Calculations on orthorhombic BeC16Mg7 (Immm) (middle dopant pair) with DFT-PBEsol yield a defect–defect interaction energy (negative if attractive) of -0.264 eV.